Simulation summary

| Compound | System | Theory | Remark | Result |
|---|---|---|---|---|
| a-HfO2 slab with 6.7 surface OH per nm² | reaction [C6H4FN]H* + Hf(NMe2)4 → [C6H4FN]Hf(NMe2)3* + HNMe2 (Hf(NMe2)4 = tetrakis(dimethylamido)hafnium) at a full inhibitor layer of FC6H4NH2 (bound by FC6H4NH2 + OH* → C6H5NF* + H2O; 3.3 per nm²), in-plane cell area 1.19 nm², pressure of the gas 10 Pa | transition-state theory on r2SCAN+rVV10 | not checked against measurements; an unconfirmed saddle; one patch of a glass that a learned potential made; other bonds change too; with estimated vibrations | log10 of the net rate per site in s⁻¹, ignoring competing reactions (150 °C) -12.1; log10 of the net rate per site in s⁻¹, ignoring competing reactions (250 °C) -11.2; log10 of the net rate per site in s⁻¹, ignoring competing reactions (350 °C) -10.6 |
| bare Ru(0001) | reaction Ru(tmm)(CO)3 → C7H5O3Ru* + H* (by C-H scission; Ru(tmm)(CO)3 = tricarbonyl(trimethylenemethane)ruthenium) at a full inhibitor layer of acetone (bound by acetone → C3H5O* + ½ H2; 4.4 per nm²), less one molecule per cell,, 1.57 nm² cell, gas at 10 Pa | transition-state theory on rev-vdW-DF2//r2SCAN+rVV10 | not checked against measurements; a lower path may exist; an unconfirmed saddle; no path to this product was searched; the inhibitors move aside, over an unknown barrier; with estimated vibrations | log10 of the net rate per site in s⁻¹, ignoring competing reactions (150 °C) -2.9; log10 of the net rate per site in s⁻¹, ignoring competing reactions (250 °C) -2.6; log10 of the net rate per site in s⁻¹, ignoring competing reactions (350 °C) -2.4 |
| a-SiO2 slab with 4.1 surface OH per nm² | reaction O-[C5H10F3Si]* + MoO2Cl2 → O-MoOCl2(O[C5H10F3Si])* at a full inhibitor layer of (dimethylamino)dimethyl(3,3,3-trifluoropropyl)silane (bound by SiMe2(C2H4CF3)(NMe2) + H* → SiC5H10F3* + C2H7N; 2.1 per nm²), in-plane cell area 1.45 nm², pressure of the gas 10 Pa | transition-state theory on HSE06-D3(BJ)//r2SCAN+rVV10 | not checked against measurements; an unconfirmed saddle; one patch of a glass that a learned potential made; the product can fall back, so it assumes a further step that takes 1 s; the slab has a lower form; with estimated vibrations | log10 of the net rate per site in s⁻¹, ignoring competing reactions (250 °C) -16.2; log10 of the net rate per site in s⁻¹, ignoring competing reactions (400 °C) -12.9; log10 of the net rate per site in s⁻¹, ignoring competing reactions (550 °C) -12.5 |
| bare Co(0001) surface | reaction [C2H5O]* + HfCl4 → Cl* + [C2H5O]HfCl3 at a full inhibitor layer of ethanol (bound by EtOH → C2H5O* + ½ H2; 5.4 per nm²), in-plane cell area 1.47 nm², pressure of the gas 10 Pa | transition-state theory on r2SCAN+rVV10 | not checked against measurements; a lower path may exist; from a constrained structure, not a true saddle; the top may be a constrained point on the way into the layer; with estimated vibrations | log10 of the net rate per site in s⁻¹, ignoring competing reactions (150 °C) -6.9; log10 of the net rate per site in s⁻¹, ignoring competing reactions (250 °C) -5.7; log10 of the net rate per site in s⁻¹, ignoring competing reactions (350 °C) -4.9 |
| bare Cu(111) surface | reaction C8H17S* + H2O → OctSH + OH* at a full inhibitor layer of 1-octanethiol (bound by OctSH → C8H17S* + ½ H2; 6.1 per nm²), in-plane cell area 1.48 nm², pressure of the gas 10 Pa | transition-state theory on rev-vdW-DF2//r2SCAN+rVV10 | r2SCAN+rVV10 missed its lab check on layers' densities and losses; a higher saddle may lie on the way; a lower path may exist | log10 of the net rate per site in s⁻¹, ignoring competing reactions (150 °C) -16.8; log10 of the net rate per site in s⁻¹, ignoring competing reactions (250 °C) -11.8; log10 of the net rate per site in s⁻¹, ignoring competing reactions (350 °C) -8.8; log10 of the net rate per site in s⁻¹, ignoring competing reactions (450 °C) -7.2 |
| bare (100) face of TiN | reaction MoO2(acac)2 → C10H13MoO6* + H* (by C-H scission, on the surface's metal atoms; MoO2(acac)2 = bis(acetylacetonato)dioxomolybdenum) at a full inhibitor layer of butanethiol (bound by BuSH → C4H9S* + ½ H2; 5.6 per nm²), in-plane cell area 1.78 nm², pressure of the gas 10 Pa | transition-state theory on optB88-vdW//r2SCAN+rVV10 | not checked against measurements; from a constrained structure, not a true saddle; its electronic state is in doubt; the final products' energy is unknown; the reference layer relaxed to a lower form; with estimated vibrations | log10 of the net rate per site in s⁻¹, ignoring competing reactions (150 °C) -45.1; log10 of the net rate per site in s⁻¹, ignoring competing reactions (250 °C) -37.6; log10 of the net rate per site in s⁻¹, ignoring competing reactions (350 °C) -32.5 |
| a-Al2O3 slab with 7.2 surface OH per nm² | reaction [C2H3O2]* + MoO2(acac)2 → acac* + [C2H3O2]MoO2(acac)* (MoO2(acac)2 = bis(acetylacetonato)dioxomolybdenum) at a full inhibitor layer of acetic acid (bound by AcOH + OH* → C2H3O2* + H2O; 5.4 per nm²), less one molecule per cell,, in-plane cell area 1.11 nm², pressure of the gas 10 Pa | transition-state theory on ωB97M-V//r2SCAN+rVV10 | not checked against measurements; from a constrained structure, not a true saddle; one patch of a glass that a learned potential made; the product can fall back, so it assumes a further step that takes 1 s; the reference layer relaxed to a lower form; the slab has a lower form; with estimated vibrations | log10 of the net rate per site in s⁻¹, ignoring competing reactions (150 °C) -22.1; log10 of the net rate per site in s⁻¹, ignoring competing reactions (250 °C) -20.7; log10 of the net rate per site in s⁻¹, ignoring competing reactions (350 °C) -20.2 |
| bare W(110) | reaction MoO2(acac)2 → MoO(acac)2* + O* (MoO2(acac)2 = bis(acetylacetonato)dioxomolybdenum) at a full inhibitor layer of acetic acid (bound by AcOH → C2H3O2* + ½ H2; 7.4 per nm²), less one molecule per cell,, 1.48 nm² cell, gas at 10 Pa | transition-state theory on r2SCAN+rVV10 | not checked against measurements; from a constrained structure, not a true saddle; its electronic state is in doubt; the inhibitors move aside, over an unknown barrier; the product can fall back, so it assumes a further step that takes 1 s; with estimated vibrations | log10 of the net rate per site in s⁻¹, ignoring competing reactions (150 °C) -10.2; log10 of the net rate per site in s⁻¹, ignoring competing reactions (250 °C) -9.4; log10 of the net rate per site in s⁻¹, ignoring competing reactions (350 °C) -9.3 |